harmonic transition-state theory on rev-vdW-DF2 run on surface reaction H2(a) → 2 H(a) on iridium (111) precovered with 2.5 Me-amd per square nanometre, 1.61 nm² cell, Me-amd: N,N'-dimethylacetamidinate (remark: this method missed its lab check on clean surfaces' barriers; the saddle is mainly another motion than the bond's breaking) finished: log10 of the forward rate constant in s⁻¹ (200 °C) = 9.9, log10 of the forward rate constant in s⁻¹ (300 °C) = 10.3, log10 of the forward rate constant in s⁻¹ (400 °C) = 10.6, log10 of the backward rate constant in s⁻¹ (300 °C, per site at unit coverages) = 4.6, log10 of the reaction probability per collision from the gas (300 °C, if the layer doesn't block it) = -2.3
harmonic transition-state theory on rev-vdW-DF2 run on reaction Ti(N(CH3)2)2Cl2* → Ti(N(CH3)2)2Cl* + Cl* on Si-terminated C54-TiSi2(111) precovered with 13.9 H per nm², lateral cell area: 1.36 nm² (remark: this method missed its lab check on clean surfaces' barriers; the surface itself rearranges; may include a further rebuilding of the surface; may be too fast, as any rise to the separated fragments isn't counted) finished: log10 of the forward rate constant in s⁻¹ (200 °C) = 1.7, log10 of the forward rate constant in s⁻¹ (300 °C) = 3.5, log10 of the forward rate constant in s⁻¹ (400 °C) = 4.7
harmonic transition-state theory on rev-vdW-DF2 run on the reaction CH3CH2OH* → CH3CHOH* + H* on Rh(111) precovered with 1.9 (EtCp) per nm², 1.57 nm² cell (remark: this method missed its lab check on clean surfaces' barriers) finished: log10 of the forward rate constant in s⁻¹ (200 °C) = 6.9, log10 of the forward rate constant in s⁻¹ (300 °C) = 7.9, log10 of the forward rate constant in s⁻¹ (400 °C) = 8.6, log10 of the backward rate constant in s⁻¹ (300 °C, per site at unit coverages) = 7.4
harmonic transition-state theory on r2SCAN+rVV10//rev-vdW-DF2 run on reaction Ni(CH2CHCH2)(Cp)* → Ni(cyclo[CCHCHCHCH])(CH2CHCH2)* + H* on Al/Ni-terminated NiAl(110) precovered with 10.7 H per nm², lateral cell area: 0.94 nm² (remark: the same calculation in rev-vdW-DF2 missed its lab check on clean surfaces' barriers; may be too fast, as any rise to the separated fragments isn't counted) finished: log10 of the forward rate constant in s⁻¹ (200 °C) = 1.4, log10 of the forward rate constant in s⁻¹ (300 °C) = 3.3, log10 of the forward rate constant in s⁻¹ (400 °C) = 4.6, log10 of the reaction probability per collision from the gas (300 °C, if the layer doesn't block it) = -8.5